amorphous Al2O3 with 7.2 OH per nm², reaction C8H11O2Si* + H* → C6H6 + C2H6O2Si* at a full inhibitor layer of trimethoxy(phenyl)silane (bound by SiPh(OMe)3 + H* → SiC8H11O2* + CH4O; 1.8 per nm²), 1.11 nm² cell
functional: transition-state theory on ωB97M-V//r²SCAN+rVV10
remark: r2SCAN+rVV10 missed its lab check on layers' densities and losses; one patch of a glass that a learned potential made; the slab has a lower form; with estimated vibrations
log10 of the forward rate coefficient in s⁻¹ at 250 °C: -1.2

HfO$_{2}$($\bar{1}$11) (monoclinic, hydroxylated, terminal OH 2.3/nm², bridging OH 2.3/nm²), reaction C4H9S* → C4H8 + S* + H* at a full inhibitor layer of butanethiol (bound by BuSH + OH* → C4H9S* + H2O; 3.8 per nm²), slab cell with a surface area of 1.31 nm²
functional: transition-state theory on optB88-vdW//r²SCAN+rVV10
remark: r2SCAN+rVV10 missed its lab check on layers' densities and losses; with estimated vibrations
log10 of the forward rate coefficient in s⁻¹ at 250 °C: -11.1

clean TiN(100), reaction C2H5O* → C2H4O + H* at a full inhibitor layer of ethanol (bound by EtOH → C2H5O* + ½ H2; 6.7 per nm²), slab cell with a surface area of 1.78 nm²
functional: transition-state theory on rev-vdW-DF2//r²SCAN+rVV10
remark: r2SCAN+rVV10 missed its lab check on layers' densities and losses; a structure isn't fully relaxed; an approximate top, which may be no true saddle; the reference surface relaxed to a lower form; the saddle may be that of another motion; with estimated vibrations
log10 of the forward rate coefficient in s⁻¹ at 250 °C: -11.9

bare W(110), reaction C3H7O* → C3H6O + H* at a full inhibitor layer of isopropanol (bound by iPrOH → C3H7O* + ½ H2; 4.0 per nm²), 1.48 nm² cell
functional: transition-state theory on optB88-vdW//r²SCAN+rVV10
remark: r2SCAN+rVV10 missed its lab check on layers' densities and losses; with estimated vibrations
log10 of the forward rate coefficient in s⁻¹ at 250 °C: 3.5

disordered RuO$_{2}$ layer on Ru(0001), with 3.8 OH per nm² (a model of ruthenium's native oxide), reaction C2H3O2* → C2H3O* + O* at a full inhibitor layer of acetic acid (bound by AcOH + OH* → C2H3O2* + H2O; 3.8 per nm²), slab cell with a surface area of 1.57 nm²
functional: transition-state theory on rev-vdW-DF2//r²SCAN+rVV10
remark: r2SCAN+rVV10 missed its lab check on layers' densities and losses; a lower path may exist; its electronic state is in doubt; one patch of a glass that a learned potential made; with estimated vibrations
log10 of the forward rate coefficient in s⁻¹ at 250 °C: -4.8

a-WO$_{3}$ surface (4.1 OH nm⁻²) representing the native oxide of tungsten, reaction C5H13O2Si* + H* → C3H8 + C2H6O2Si* at a full inhibitor layer of trimethoxy(propyl)silane (bound by Si(nPr)(OMe)3 + H* → SiC5H13O2* + CH4O; 2.0 per nm²), slab cell with a surface area of 1.46 nm²
functional: transition-state theory on ωB97M-V//r²SCAN+rVV10
remark: r2SCAN+rVV10 missed its lab check on layers' densities and losses; a higher saddle may lie on the way; a lower path may exist; one patch of a glass that a learned potential made; with estimated vibrations
log10 of the forward rate coefficient in s⁻¹ at 250 °C: -8.9

bare Mo(110) surface, reaction C2H5O* → C2H4O + H* at a full inhibitor layer of ethanol (bound by EtOH → C2H5O* + ½ H2; 5.9 per nm²), slab cell with a surface area of 1.54 nm²
functional: transition-state theory on optB88-vdW//r²SCAN+rVV10
remark: r2SCAN+rVV10 missed its lab check on layers' densities and losses; the initial surface has a lower form; with estimated vibrations
log10 of the forward rate coefficient in s⁻¹ at 250 °C: 8.1